At the rev-vdW-DF2//r²SCAN+rVV10 level, the reaction MoO2Cl2 → MoO2Cl* + Cl* at a full inhibitor layer of benzenethiol (bound by PhSH → C6H5* + S* + ½ H2; 2.0 per nm²) on bare Mo(110) (1.54 nm² cell) (remark: not checked against measurements; other bonds change too) shows a reaction energy (from the separated reactants to the adsorbed products) of -3.17 eV.
At the optB88-vdW//rev-vdW-DF2 level, the reaction Ir(CH2CHCHCH2)(Cp)* → Ir(Cp)* + CH2CHCHCH2* on Ir(211) (remark: this method puts whole depositions too far uphill) shows a reaction energy (each species adsorbed separately) of -1.89 eV.
According to HSE06-D3(BJ)//r²SCAN+rVV10, the etch step Cl(g) → Cl (on its neighbour Si), with the surface's Ge-Si (the named bond) parted (the first reaction of Cl• near the Ge-Si dimer bond of (*Si)2(*SiCl)GeCl; Ge in place of the reacting Si atom) on Si(100)-(2×1), with one Cl on each dimer atom (1.18 nm² cell) (remark: not checked against measurements; the path was followed in a higher electronic state; without the halogen atom's spin-orbit coupling) has a reaction energy (from the separated reactants to the product) of -1.68 eV.
At the r²SCAN on r²SCAN+rVV10 geometries level, the reaction Ti-O + H2O → Ti-OH + H-O of one molecule with one Ti-O bond in amorphous-phase SrTiO3 (attack on Ti in one TiO4 unit, breaking a representative 1.87 Å bond to O with 2 Ti and 2 Sr neighbors at 89°, 91° and 136° to that bond) (remark: the same calculation in r2SCAN+rVV10 missed its lab check on reaction energies; a learned potential made the glass; other bonds change too; the search is unsure in glasses with a metal) shows a reaction energy (from the free gas and the empty glass, negative if favourable) of -0.11 eV.
According to r²SCAN on r²SCAN+rVV10 geometries, the reaction C=C + HF → C(F)-CH of one molecule with one C=C bond in amorphous carbon hydrogenated to 36 at.% H (model composition C96H54) (at one 1.34 Å bond picked for a low transition state, with the attacked C bonded to 3 C, and the double bond's other C to 1 H and 2 C at angles of 116° and 128° to the bond) (remark: the same calculation in r2SCAN+rVV10 missed its lab check on reaction energies; the glass is a bond-switching model) has a reaction energy (from the free gas and the empty glass, negative if favourable) of -0.68 eV.
According to PBE0-D3(BJ) on r²SCAN+rVV10 geometries, the reaction Si-CH3 + HF → Si-F + CH4 of one molecule with one Si-CH3 bond in porous organosilicate glass (SiCOH) with two methyl groups to three Si (modelled as Si27C18O45H54) (at one 1.84 Å bond picked for a low product, with the attacked Si bonded to 3 O and 1 C, and the leaving C to 3 H and 1 Si at angles of 109°, 111° and 113° to the bond) (remark: the same calculation in r2SCAN+rVV10 missed its lab check on reaction energies; the glass is a bond-switching model) has a reaction energy (from the free gas and the empty glass, with the by-product removed to the gas, negative if favourable) of -1.53 eV.
According to rev-vdW-DF2, *CH2CCHCCH2 → *CH2CCHCCH + *H on theta-CuAl2(001) (Al-terminated) (remark: not checked against measurements) has a reaction energy (each species adsorbed separately) of 0.70 eV.
According to optB88-vdW//rev-vdW-DF2, the elementary step Al(CH3)2ClI* → Al(CH3)2Cl* + I* on the Al-terminated (110) surface of γ-TiAl (remark: this method puts whole depositions too far uphill) has a reaction energy (each species adsorbed separately) of -0.06 eV.
At the optB88-vdW//r²SCAN+rVV10 level, the reaction O-H* + HfCl4 → O-HfCl3* + HCl on amorphous TiO2 with 4.1 OH/nm² (1.46 nm² surface unit cell) (remark: not checked against measurements; one patch of a glass that a learned potential made) shows a reaction energy (from the separated reactants to the adsorbed products) of -1.60 eV, a reaction energy (from the separated reactants to the separated products) of -1.07 eV and a desorption energy of the gaseous product of 0.53 eV.
According to RPBE//rev-vdW-DF2, the fragmentation of adsorbed CH2OH into CH2 and OH adspecies on Si-terminated Mo3Si(110) (remark: not checked against measurements) has a reaction energy (each species adsorbed separately) of -0.84 eV.
At the RPBE//rev-vdW-DF2 level, the bond scission of adsorbed CH3NH that gives CH2NH* and H* on ruthenium (10-11) (remark: not checked against measurements) shows a reaction energy (each species adsorbed separately) of -0.23 eV.
At the rev-vdW-DF2 level, the reaction SiH2Cl2* → SiHCl2* + H* on W(110) (remark: not checked against measurements) shows a reaction energy (each species adsorbed separately) of -0.22 eV.
At the r²SCAN+rVV10//rev-vdW-DF2 level, the CHCHCHCHC* → CHCHCHC* + CH* step on ruthenium/silicon-terminated CsCl-type RuSi(110) (remark: not checked against measurements; the surface itself rearranges) shows a reaction energy (each species adsorbed separately) of 0.69 eV.
At the HSE06-D3(BJ)//r²SCAN+rVV10 with a ωB97M-V cluster correction level, the reaction Ge2H6(g) → GeH3* + GeH3* (dissociative adsorption) at the two atoms of one dimer (bare Ge and bare Ge) on otherwise H-terminated Ge(001)-(2×1) (surface cell area 2.56 nm²) (remark: not checked against measurements; other bonds change too; the product isn't quite the equation's) shows a reaction energy (from the separated reactants to the product) of -0.75 eV.
According to r²SCAN+rVV10, the reaction Hf(NEtMe)4 → Hf(NEtMe)3* + NEtMe* (Hf(NEtMe)4 = tetrakis(ethylmethylamido)hafnium) on bare Pt(111) surface (1.07 nm² surface unit cell) (remark: not checked against measurements; its electronic state is in doubt) has a reaction energy (from the separated reactants to the adsorbed products) of -4.09 eV.
At the HSE06-D3(BJ)//r²SCAN+rVV10 level, the reaction O-H* + Hf(MeCp)2Me(OMe) → O-Hf(MeCp)2(OMe)* + CH4 (Hf(MeCp)2Me(OMe) = methoxo(methyl)bis(methylcyclopentadienyl)hafnium) at a full inhibitor layer of butylphosphonic acid (bound by BuPO3H2 + OH* → PC4H10O3* + H2O; 3.3 per nm²), less one molecule per cell, on amorphous HfO2 with 6.7 OH/nm² (1.19 nm² surface unit cell) (remark: not checked against measurements; a product has no bond to the surface, and might desorb; a surface atom is drawn up, over an unknown barrier; one patch of a glass that a learned potential made) shows a reaction energy (from the separated reactants to the adsorbed products) of -1.72 eV.
At the r²SCAN+rVV10//rev-vdW-DF2 level, surface decomposition of SiH3Br* to SiH2Br* + H* on the Si termination of tetragonal-phase MoSi2(112) (remark: not checked against measurements) shows a reaction energy (each species adsorbed separately) of -1.24 eV.
According to RPBE//r²SCAN+rVV10, the etch step *ReBr + *Br → ReBr2(g) (the Re is an adatom, and takes Br from the terrace) on Re(0001) with 3.8 Br/nm² on the terrace (surface unit cell of 1.05 nm²) (remark: not checked against measurements) has a reaction energy (to the adsorbed products, before desorption) of 0.30 eV and a reaction energy (to the adsorbed product in its lowest form found) of 0.07 eV.
At the rev-vdW-DF2//r²SCAN+rVV10 level, the reaction CH3* + H* → CH4(g) (recombinative desorption) at an atom of a step's edge and the lower terrace's nearest (Si-CH3 and C-H) on H-covered 4H-SiC(000-1) with bilayer steps, apart from the reacting sites (surface cell area 2.62 nm²) (remark: not checked against measurements; a state with two lone dangling bonds may have a lower, spin-polarized form) shows a reaction energy (to the separated products) of 3.13 eV, a reaction energy (to the adsorbed products, before desorption) of 2.88 eV and a desorption energy of the gaseous product of 0.25 eV.
At the RPBE//r²SCAN+rVV10 level, the reaction SiH2I2 → SiH2I* + I* on bare Cu(111) (0.88 nm² cell) (remark: not checked against measurements) shows a reaction energy (from the separated reactants to the adsorbed products) of -0.62 eV.
According to rev-vdW-DF2 on r²SCAN+rVV10 geometries, the reaction Si-O + H2O → Si-OH + H-O of one molecule with one Si-O bond in amorphous-phase ZrSiO4 (lowest located in a site search for this bond type) (remark: the same calculation in r2SCAN+rVV10 missed its lab check on reaction energies; a learned potential made the glass; the search is unsure in glasses with a metal; the attacked bond doesn't fully break) has a reaction energy (from the free gas and the empty glass, negative if favourable) of -0.82 eV.
According to optB88-vdW//r²SCAN+rVV10, the reaction C4H10O3P* → C4H9* + HO3P* at a full inhibitor layer of butylphosphonic acid (bound by BuPO3H2 → PC4H10O3* + H*; 3.8 per nm²) on pristine C54-TiSi2(001) (1.57 nm² surface unit cell) (remark: r2SCAN+rVV10 missed its lab check on layers' densities and losses; the products may lie far above their lowest places; the slab has a lower form) has a reaction energy (to the adsorbed products) of 1.95 eV.
According to optB88-vdW//rev-vdW-DF2, the reaction CH2CCO* → CH2C* + CO* on Rh(111) (remark: not checked against measurements) has a reaction energy (each species adsorbed separately) of -1.18 eV.
According to ωB97M-V//r²SCAN+rVV10, the reaction [C4H7O2]* + Mo(CO)6 → [C4H7O2]Mo(CO)5* + CO at a full inhibitor layer of butanoic acid (bound by nPrCOOH + OH* → C4H7O2* + H2O; 3.4 per nm²) on amorphous SiO2 with 4.1 OH/nm² (1.45 nm² surface unit cell) (remark: not checked against measurements; one patch of a glass that a learned potential made; the separated products may be too high; the slab has a lower form) has a reaction energy (from the separated reactants to the separated products) of 0.18 eV.